Crystal & Case & Method & Remark & XPS chemical shift of S 2p3/2 vs. S bonded to 4 F in SF4(g) (adsorbate-free surface work function added) [eV] \\
\hline
bare Co(0001) & S atom (in F2S; bonded to 2 F, and to 3 Co of the surface) of reacted SF4 (split into F2S (on Co) and 2 × F (on Co)), coverage 1.19 per nm² & RPBE ΔSCF on r2SCAN+rVV10 geometries & not checked against measurements; other products may be lower & -7.63 \\